Calculated properties

According to HISS, LiCuHgSiS4 [I-4] has a calculated band gap of 2.8 eV.
According to GGA-PBEsol, Sc2Mn2Ni3Ru [Fmmm] has a calculated band gap of 0.0 eV.
According to LDA, GaB₂P₂Sb [P3m1, trigonal] has a calculated band gap of 0.2 eV.
According to r²SCANh, ZnLiSbO₄ [I4̄, tetragonal] has a calculated band gap of 3.4 eV.
According to r²SCAN, InZnPdBa [R3m, rhombohedral] (on the lattice of BaAuZnIn) has a calculated band gap of 0.0 eV.
According to HSE12s, CrY₂N [R3̄m, rhombohedral] (+3% biaxial strain in the (0001) plane, other dimensions held) has a calculated band gap of 0.0 eV.
According to r²SCAN, Cu₂MgSiS₂Se₂ [Fmm2, orthorhombic] has a calculated band gap of 1.7 eV.
At the HSE06+D3(BJ) level, SnGeSe₄ [C2/m, monoclinic] shows a calculated band gap of 0.8 eV.